Simulation summary

| Formula | Symmetry | Theory | Result |
|---|---|---|---|
| orthorhombic Sn$_2$Lu | Cmcm, No. 63 | r²SCAN | rms vibrational amplitude of lutetium along a single axis at T = 298 K 0.087 Å; rms vibrational amplitude of tin along a single axis at T = 298 K 0.095 Å |
| rhombohedral Pd$_3$NiCaO$_8$ | R$\bar{3}$m, No. 166 | r2SCAN+U | rms vibrational amplitude of calcium along a single axis at T = 298 K 0.097 Å; rms vibrational amplitude of nickel along a single axis at T = 298 K 0.080 Å; rms vibrational amplitude of palladium along a single axis at T = 298 K 0.069 Å; rms vibrational amplitude of oxygen along a single axis at T = 298 K 0.083 Å |
| trigonal CrInCu$_2$O$_4$ | P$\bar{3}$m1, No. 164 | r2SCAN+U | rms vibrational amplitude of copper along a single axis at T = 298 K 0.111 Å; rms vibrational amplitude of indium along a single axis at T = 298 K 0.073 Å; rms vibrational amplitude of chromium along a single axis at T = 298 K 0.062 Å; rms vibrational amplitude of oxygen along a single axis at T = 298 K 0.075 Å |
| tetragonal CeNa$_6$O$_5$ | I4mm, No. 107 | r²SCAN | rms vibrational amplitude of sodium along a single axis at T = 298 K 0.115 Å; rms vibrational amplitude of cerium along a single axis at T = 298 K 0.077 Å; rms vibrational amplitude of oxygen along a single axis at T = 298 K 0.109 Å |
| beta-Pd$_3$Mg | - | r²SCAN | rms vibrational amplitude of magnesium along a single axis at T = 298 K 0.094 Å; rms vibrational amplitude of palladium along a single axis at T = 298 K 0.084 Å |
| triclinic VZn$_2$BiO$_6$ | P$\bar{1}$, No. 2 | r²SCAN | rms vibrational amplitude of bismuth along a single axis at T = 298 K 0.084 Å; rms vibrational amplitude of zinc along a single axis at T = 298 K 0.097 Å; rms vibrational amplitude of vanadium along a single axis at T = 298 K 0.078 Å; rms vibrational amplitude of oxygen along a single axis at T = 298 K 0.103 Å |
| orthorhombic DyCoO$_3$ (dysprosium cobaltate) | Pnma, No. 62 | r2SCAN+U | rms vibrational amplitude of dysprosium along a single axis at T = 298 K 0.060 Å; rms vibrational amplitude of cobalt along a single axis at T = 298 K 0.050 Å; rms vibrational amplitude of oxygen along a single axis at T = 298 K 0.067 Å |
| CaFeF5 | P21/c | r2SCAN+U | rms vibrational amplitude of calcium along a single axis at T = 298 K 0.091 Å; rms vibrational amplitude of iron along a single axis at T = 298 K 0.082 Å; rms vibrational amplitude of fluorine along a single axis at T = 298 K 0.135 Å |